DFT (PBEsol) gives CuPt2Zn (11-20) (R-3m) (8.3 Å thin film) a γ_surf of 1.96 J m-2. WC gives AgAu2Cd3Y3 (P-62m) a density of electronic states g(E) within roughly 0.4 eV on either side of the Fermi level of 0.671 states/eV per atom. LDA+SOC predicts that a 2D sheet of HfS2SnTe2 (P2/m) (2-layer slab) has a density of electronic states g(E) within roughly 0.2 eV on either side of the Fermi level of 0.195 states/eV per atom. DFT (PBEsol) predicts that Mo substituting for Mn (14-fold site) in TiMn3Ir2Al2 (P-4m2) (1 in 12) (remark: doubtful) has a lattice parameter along the a axis of 4.191 angstrom, a lattice parameter c of 5.929 angstrom, a doped-site bond distance d_avg, averaged over the 14 nearest neighbours of 2.764 angstrom and a relative change in mean atomic volume of 1.464 %.